DFT results

Ti3ReS8 (space group P-6m2, No. 187) (at 0.5 GPa) was studied in DFT-PBE, where its calculated band gap equals 0.00 eV.

Within DFT-PBEsol, Li2Pt5Zn5 (space group Cmm2, No. 35) (-0.5% (001) biaxial strain) is found to have a calculated band gap of 0.00 eV.

ordered W0.5Mo0.5B2 (space group P-3m1, No. 164) (P-3m1-ordered, unlike-pair fraction 14%) was studied in DFT (LDA), where its calculated band gap equals 0.00 eV.

Within DFT-PBE, TiTaNbC3 (space group P3m1) is found to have a calculated band gap of 0.00 eV.

Within DFT-PBE, Pd3CoB4 (space group Pm, No. 6) is found to have a calculated band gap of 0.00 eV.

Pb2AsTaO6 (space group Amm2, No. 38) was studied in DFT-PBE, where its calculated band gap equals 0.77 eV.

Within AM05, wurtzite GaAs (space group P63mc) is found to have a calculated band gap of 0.33 eV. As measured, GaAs (phase not stated) has a band gap of 1.4 eV (direct, absorption edge).

Within r2SCAN+rVV10, a sheet of ordered InTe0.5Se0.25S0.25 (uniaxial strain εxx = -0.75%, x ∥ shortest lattice vector) is found to have a calculated band gap of 1.33 eV.